DFT results

Mg₃VRh₄ (R3̄m) | HSEsol | near-Fermi-level density of states (DOS, window half-width ≈ 0.4 eV) 0.339 states/eV per atom
K₂PdF₄ (potassium tetrafluoropalladate(II)) (C2/m), (110)-oriented surface, 5.0-Å-thick slab | HSE06 hybrid DFT | computed band gap 4.2 eV
CdHgZn₂Te₄(010) slab (Cm), 11.1-Å-thick slab | r2SCAN meta-GGA | ionisation energy 5.4 eV
Ga₁₃Si₂Al₅B₅As₂₅ (P1), far configuration | DFT (PBEsol) | closest separation of the Si atom pair 6.560 Å
Ta₃Cu₂ (I4/mmm), neutral vacancy on the tantalum sublattice (9-fold site), Cu-rich case, periodic cell with 25 atoms | SG4 (remark: doubtful: it includes the strain energy of another functional's geometry) | energy of formation 3.0 eV
ScTi₇Mo₂Al₆ (C2) | PET-OMAD-S (machine-learned potential) | isotropic shear modulus μ (Hill approximation) 46.32 GPa | aggregate Young's modulus Y (VRH) 123.1 GPa | highest phonon frequency at q = 0 for the cell used in the calculation 373.1 cm⁻¹ | mixing enthalpy with respect to I4/mmm Sc₄MoAl₃ and I4/mmm Ti₄MoAl₃ 3.440 meV atom⁻¹ | Hill-averaged Poisson ratio 0.328 | aggregate compressional wave velocity VP 6.158 km/s
Sc4Pt2AgCu (R-3m), neutral Sc-on-Pt antisite, 32-atom cell, from the pure elements | MACE-MPA-0 (machine-learned potential) | energy of formation 3.2 eV
Zr₃AuC (Cmcm) | DFT (PBEsol) | heat of formation -0.7 eV/atom